First-principles data

F-43m AlP(110)/I-42d CuGaS2(110) was studied in r2SCAN+rVV10 with HSE06 band edges, where its VBM of AlP relative to CuGaS2 equals -0.112 eV and its CBM of AlP relative to CuGaS2 equals -0.0306 eV.
Ir(111)/La2SiO5(100) was studied in r2SCAN+rVV10, where its interface spacing equals 2.22 Å.
an a-Y0.9In0.1O1.5/4H-SiC gate stack was studied in r2SCAN with hybrid band edges (remark: a learned potential made the glass), where its VBM of 4H-SiC relative to Y0.9In0.1O1.5 equals 2.07 eV.
Within r2SCAN+rVV10, Fm-3m Ag(100) grown on P4/nmm SrHBr(001) (remark: this method failed a lab check: work of separation) is found to have a work of separation per unit area of 0.387 J/m².